Simulation summary

Al2GeMgN4 [I-42m, tetragonal], temperature: 300, bands: hse06, doping: 19 by Boltzmann transport with scattering in proportion to the density of states (r2SCAN's bands fitted to HSE06's, with spin-orbit coupling) => Seebeck coefficient with 10¹⁹ electrons per cm³ at 300 K, with scattering in proportion to the density of states -168 μV/K, Seebeck coefficient with 10¹⁹ holes per cm³ at 300 K, with scattering in proportion to the density of states 433 μV/K